First-principles data

| Formula | Space group | Theory | Remark | Result |
|---|---|---|---|---|
| Rh2MnTeO8 | #10 | HSE06 | - | density of states within about 0.4 eV of the Fermi level 0.052 states/eV per atom; spin polarisation near the Fermi level 10.29 %; largest spin moment on one atom 2.829 μB |
| MnPd4Pt | C2/m | HSE06 | not the ground state | density of states within about 0.4 eV of the Fermi level 0.528 states/eV per atom; spin polarisation near the Fermi level -44.25 %; largest spin moment on one atom 4.477 μB; energy of mixing from MnPt5 and MnPd5 in the C2/m structure -16.71 meV/atom |